Simulation summary

[r²SCAN+rVV10] BeNi3S4 [No. 115]: cell volume per atom = 15.2 Å^3/atom